Compound & Symmetry & System & Method & Remark & Result \\
\hline
3C-SiC & F$\bar{4}$3m & Ar interstitial defect & G0W0@r2SCAN + r2SCAN relaxation energies & the carriers may be the host's own; a lower state may be missing; not converged with the cell's size; not checked against measurements & (2+/1+) charge transition level above the VBM 1.53 eV; (1+/0) charge transition level above the VBM 2.23 eV \\
gas-phase reaction BH3(PMe3) → BH3 + PMe3 & - & - & ωB97M-V//PBE0-D3(BJ) & this method missed its lab check & bond dissociation enthalpy at 298 K 162.6 kJ/mol; Gibbs energy change on reaction at 298 K and 1 bar 120 kJ/mol; Gibbs energy change on reaction at 500 K and 1 bar 90 kJ/mol; Gibbs energy change on reaction at 700 K and 1 bar 62 kJ/mol \\
a-GaZnO (Ga:Zn = 5:1) & - & O atom (bonded to 2 Ga and 1 Zn; 2.65 Å from the defect) at an O vacancy holding two H (charge 0; as two H on metals; the missing O was bonded to 3 Ga; nearest metals Ga at 1.6 Å, Ga at 2.0 Å, Ga at 2.1 Å, Ga at 3.5 Å and Ga at 3.5 Å) & LAK on r2SCAN geometries & such values missed their lab check; a learned potential made the glass & C_Q (e²qQ/h) of ¹⁷O 4.98 MHz \\
amorphous multicomponent oxide with In, Ga and Zn cations in a mole ratio of 2:1:1 & - & In atom (bonded to 4 O; 3.20 Å from the defect) at interstitial H (charge +1; as a hydroxyl; nearest metals Zn at 2.5 Å, In at 2.7 Å, In at 2.8 Å, In at 3.2 Å and In at 3.2 Å) & r²SCAN & not checked against measurements; a learned potential made the glass; without the cell's charged background, about 0.2 eV higher per unit of positive charge; with the core hole its sign may differ & In 1s binding energy shift in the initial-state approximation, relative to the In mean in the pristine film 0.57 eV; In 1s BE shift (initial state only, same atom, defective minus pristine) 0.12 eV \\
the gas-phase ion-pair formation e⁻ + SiMe(OEt)2 → Si(OEt)2⁺ + CH3⁻ + e⁻ & - & - & ωB97M-V//ωB97X-D3(BJ) & not checked against measurements & thermochemical threshold E$_{th}$(0 K) 9.89 eV \\
GaN(10$\bar{1}$0) clean surface & - & reaction GaCH3(g) → GaCH3* (adsorption of a growth species), 1.32 nm² simulation cell & RPBE//r2SCAN+rVV10 & not checked against measurements & E$_{ad}$ (< 0 for a bound adsorbate) -1.78 eV \\
Al–C$_{2}$H$_{5}$ bond cleavage in adsorbed Al(C$_{2}$H$_{5}$), giving Al* + C$_{2}$H$_{5}$*, on Al/Co-terminated CoAl(110) & - & - & r2SCAN+rVV10//rev-vdW-DF2 & the same calculation in rev-vdW-DF2 missed its lab check; the slab's lower magnetic state isn't used & transition-state energy relative to the adsorbed reactant 1.35 eV \\
bare Mo(110) & - & reaction Hf(OiPr)4 → C12H27HfO4* + H* (by C-H scission; Hf(OiPr)4 = tetraisopropoxohafnium), 1.54 nm² cell & rev-vdW-DF2//r2SCAN+rVV10 & r2SCAN+rVV10 missed its lab check on barriers & surface reaction barrier starting from the adsorbed state 0.60 eV; ΔE$_{TS}$ (vs. separated reactants) -2.56 eV \\
an isolated pair of neutral P and Bi atoms & - & lowest electronic state found, spin-unrestricted & scalar-relativistic r2SCAN & - & expectation value of the total spin-squared operator S² at r = 0.7 Å 0.00; expectation value of the total spin-squared operator S² at r = 0.8 Å 0.00; expectation value of the total spin-squared operator S² at r = 0.9 Å 0.00; expectation value of the total spin-squared operator S² at r = 1 Å 0.00; expectation value of the total spin-squared operator S² at r = 1.1 Å 0.00; expectation value of the total spin-squared operator S² at r = 1.2 Å 0.00 \\
diamond cubic Si & - & S substitutional, net spin moment: 0 μB for charge +2, 1 μB for charge +1 & r2SCAN + one-dimensional multiphonon theory with HSE06 coupling & other routes probably dominate; such values missed their lab check badly, and real capture can be far faster & direct multiphonon hole capture cross-section at room temperature, charge state +1 2.2e-22 cm² \\
N dangling bond with three Ga back bonds close to the interface of Al$_{2}$O$_{3}$ on (0001) GaN & - & 1.1 Å into the GaN from interface 2, the N face, (000-1), of GaN against Al2O3, total charge 0, reaction: N• + H2 → N-H + H & r²SCAN & one path at one site in one model; the released atom ends up bonded, not free; a doubtful saddle; no saddle lies above both ends; not checked against measurements & energy of the transition state relative to the final state 0.76 eV \\
reaction Ru(C6H6)(tmm)* → Ru(CH2C(CH)CH2)(C6H6)* + H* on Ru(0001) precovered with 12.6 O per nm² & - & 1.59 nm² cell, tmm: trimethylenemethane & harmonic transition-state theory on r2SCAN+rVV10//rev-vdW-DF2 & the same calculation in rev-vdW-DF2 missed its lab check on clean surfaces' barriers; the barrier may be too low, as DFT didn't follow the whole path & log10 of the site-normalized backward rate constant in s⁻¹ at unit coverages, 300 °C 4.2 \\
clean NiSi(010) (Pnma setting, b the shortest axis) & - & surface Si atom (bonded to 4 Ni and Si, and to N of the adsorbate; level with the adsorbate-free surface's top heavy atom) beside intact adsorbed pyridine, areal coverage of 0.89 per square nanometer & RPBE ΔSCF on r2SCAN+rVV10 geometries & its lab check passed, but had no case like this; the thin slab distorts; the surface is metastable, as it has a lower form & Fermi-referenced Si 2p3/2 XPS binding energy calibrated to a single measured peak 99.83 eV; Si 2p3/2 binding energy shift relative to the substrate peak 0.15 eV \\
rearranged form of amorphous InGaZnO4 with OH & - & recoil ejection of OH from the surface, whole OH group kicked along the outward surface normal, 1 O–Ga bond to the surface, group's O atom 1.33 Å below the topmost atom, 1.16 nm² cell, 0 K & r²SCAN & not checked against measurements; a learned potential made the glass & energy to remove a neutral OH fragment to infinity without any relaxation 4.59 eV \\
CH(O)CHCHCHCH ring adsorbed on W(110) & - & - & r2SCAN+rVV10//rev-vdW-DF2 & the same calculation in rev-vdW-DF2 missed its lab check & formation energy referenced to gas-phase H$_{2}$O, CH$_{4}$ and H$_{2}$ 3.55 eV \\
the aqueous oxidation of the Ga-As bond of Ga(OH)2(H2O)-AsH2 (a cluster model of GaAs) by H2O2 with H3O⁺ & - & 3 further explicit waters, etchant at 1 mol/L, its parts already together, an alternative to the lowest path found, one-step oxidation & r2SCAN-D4/SMD//B3LYP-D4 & this method missed its lab check; a closed shell was kept, though an open one is lower; the metal has fewer neighbors than in many solids, so may react far more easily than its film; the metal may hold too few waters; ωB97M-V's barriers on metals are below measured ones & Gibbs free energy barrier at 25 °C (largest rise from the reactants or any preceding minimum) 48.7 kJ/mol \\